Computed values

## C$_{16}$H$_{48}$Ge$_4$Al$_2$P$_2$ (space group P$\bar{1}$, triclinic)
DD-r2SCANH results
calculated smallest valence-to-conduction band gap at the same k-point: 6.832 eV

## Mg$_2$CdZnTe$_4$ (space group I$\bar{4}$2m, tetragonal), -1% biaxial strain parallel to (001)
PBEsol+D3(BJ) results
calculated smallest valence-to-conduction band gap at the same k-point: 1.598 eV